SrCu2Se2 [I4/mmm, No. 139] was studied in PET-MAD-S 1.6 (machine-learned potential), where its formation energy per atom equals -1.0 eV atom⁻¹.
Within HSE03, Ti3AuZn2 [P4mm, No. 99] is found to have a near-Fermi-level density of states (DOS, window half-width ≈ 0.2 eV) of 0.395 states/eV per atom.
Within r²SCAN, GeSiC2 [R3m, No. 160] (uniaxial strain ε = -0.5% along [0001]) is found to have an atomic volume of 12 Å³/atom.
Within PBEsol, B2NP [P-4m2] (at 4 GPa) is found to have an atomic volume of 8 Å³/atom.
Ga2PSb [R3m] was studied in MS0, where its atomic volume equals 24 Å³/atom.
NbAuAl2 [P4/mmm, No. 123] was studied in PET-OMat-S (machine-learned potential), where its formation energy per atom equals -0.4 eV atom⁻¹.
sodium orthovanadate (Na3VO4) [P-43m, No. 215] was studied in PBEsol, where its B_0 equals 52 GPa.
Within PET-MAD-S 1.6 (machine-learned potential), RbNaS [P4/nmm, No. 129] (uniaxial strain ε = +0.5% along [001]) is found to have an average lattice thermal conductivity at 300 K of 1.869 W m-1 K-1, a basal-plane (⊥ c) lattice thermal conductivity at T = 300 K of 2.105 W m-1 K-1, a c-axis lattice thermal conductivity at 300 K of 1.396 W m-1 K-1 and a κ_l,avg (300 K, no isotope scattering) of 1.874 W m-1 K-1.
Within HSE06, CsCl2 [I4/mmm, No. 139] (uniaxial strain ε = -1.5% along [100]) is found to have a calculated smallest direct gap of 3.359 eV.
LaYPtPd [Amm2, No. 38] was studied in PBEsol, where its formation energy per atom equals -1.0 eV atom⁻¹.
Within r2SCAN+D3(BJ), 1T-hafnium diselenide (uniaxial strain ε = -0.5% along [0001]) is found to have a calculated band-gap energy of 0.8 eV. Experiment gives HfSe2 (P-3m1) a band gap of 1.13 eV (n-type).
Within PET-OMat-S (machine-learned potential), LaNiBi [F-43m, No. 216] is found to have a formation energy per atom of -0.7 eV atom⁻¹.
SrPtP2 [P2/m] (on the lattice of SrPtAs2) was studied in r²SCAN (remark: without LO-TO splitting), where its highest Γ-point phonon frequency equals 323 cm^-1.
Lu3Ru2In [P4/mmm, No. 123] was studied in HISS, where its near-Fermi-level density of states (DOS, window half-width ≈ 0.4 eV) equals 0.350 states/eV per atom.
Within PBEsol, CdZn3S3Te [P3m1, No. 156] (uniaxial strain ε = -1.5% along [1-100]) is found to have an atomic volume of 23 Å³/atom.
In2Al2AsSb3 [R3m, No. 160] was studied in r2SCAN+SOC, where its atomic volume equals 31 Å³/atom.